{"compound": "ScRhAl5", "space_group": "P4/mmm", "method": "r²SCAN", "net spin moment [μ_B/atom]": 0.00}
{"compound": "RbH2Br2Cl", "space_group": "Imm2", "method": "r²SCAN+rVV10", "formation enthalpy [eV/atom]": -0.97}
{"compound": "SrInGaTe4", "space_group": "I222", "method": "HSE", "net spin moment [μ_B/atom]": 0.00}
{"compound": "SrPtCd", "space_group": "P-62m", "system": "wavelength: 633, thickness: 10", "method": "r²SCAN, from the optical spectrum", "free-carrier plasma energy [eV]": 4.08}
{"compound": "CaNiCu2Zn2", "space_group": "Amm2", "method": "r²SCAN", "average volume per atom [Å3/atom]": 15.2}
{"compound": "CaRhH7", "space_group": "Imm2", "method": "r²SCAN", "Raman scattering efficiency of the strongest peak in the 1800–2800 cm⁻¹ range [10⁻⁹ per cm and steradian]": 504.0}
{"compound": "TiBr2Cl4", "space_group": "P1", "method": "r²SCAN+rVV10 with independent particles and HSE06's gap, where absorption reaches 1 per μm", "photon energy at which the absorption coefficient reaches 1 μm⁻¹ [eV]": 2.29}
{"compound": "SrO", "space_group": "P63/mmc", "method": "HSE", "formation enthalpy [eV/atom]": -2.70, "experimental value": "SrO (Fm-3m): formation enthalpy -591.1 kJ/mol"}
{"compound": "MoTe2", "space_group": "R3m", "method": "a calculation of effective masses (r²SCAN on HSE06+D3's structure, without spin-orbit coupling)", "avg. m_h* [m0]": 1.32, "DOS effective mass of electrons m_de [m0]": 1.55, "minimum directional electron effective mass [m0]": 0.40, "largest principal value of the conduction-band effective mass tensor [m0]": 0.52, "energy of the next band above the CBM at the same k-point, relative to the CBM [eV]": 1.06, "DOS effective mass m_d* for holes [m0]": 2.39}
{"compound": "Na2PdH5", "space_group": "P4/mmm", "method": "GGA-PBEsol", "electron-phonon-coupling-weighted log-average phonon energy [meV]": 72.7, "λ⟨ω²⟩ [meV²]": 2799}
{"compound": "ordered Hf0.5Ti0.5O2", "space_group": "Pnc2", "method": "HSE", "computed minimum direct band gap [eV]": 4.87}
{"compound": "La3Nb2N6", "space_group": "I4/mmm", "method": "r²SCAN", "net spin moment [μ_B/atom]": 0.00}
{"compound": "NaAuSe", "space_group": "Pmma", "method": "r²SCAN+rVV10", "net spin moment [μ_B/atom]": 0.00}
{"compound": "Cd2AuNbF6", "space_group": "P-31m", "method": "vdW-DF3-opt2", "average volume per atom [Å3/atom]": 15.6}
{"compound": "Na3ScBr6", "space_group": "P21/c", "method": "r²SCAN", "computed band-gap energy [eV]": 3.62}
{"compound": "Hg4CdSe5", "space_group": "I-4m2", "method": "r²SCAN+rVV10", "formation enthalpy [eV/atom]": -0.33}